cubic ZrV₃Ru₄ (Im-3m, No. 229) was studied in LDA (VWN) (remark: doubtful: it includes the strain energy of another functional's geometry), where its energy of mixing from VRu and ZrRu in the Pm-3m structure equals 99.34 meV/atom.